HSE06 predicts that orthorhombic BaZn$_2$Si$_2$O$_7$ (Cmcm) has a calculated bandgap of 5.30 eV.
r2SCAN predicts that monoclinic CuCd$_{24}$Zn$_7$O$_{32}$ (Cm) has a calculated bandgap of 0.00 eV.
HSE06 predicts that La24BiTi7O48 (Cm) has a calculated bandgap of 0.00 eV.
r2SCAN+U predicts that monoclinic Pb$_2$V$_3$O$_9$ (Cc) has a calculated bandgap of 1.52 eV.
r2SCAN gives orthorhombic La$_3$IrSi$_2$ (Pnma) a calculated bandgap of 0.00 eV.
G0W0 with spin-orbit coupling predicts that wurtzite MgSe has a calculated bandgap of 4.51 eV. Measurements on MgSe (zinc blende, F-43m) find a band gap of 4.05 eV (300 K).
DD-r2SCANH with spin-orbit coupling gives monoclinic Cu$_2$GaGePS$_3$ (Cm) a calculated bandgap of 1.38 eV.
r2SCANh gives triclinic LiAg$_7$Ga$_8$O$_{16}$ (P1) a calculated bandgap of 1.69 eV.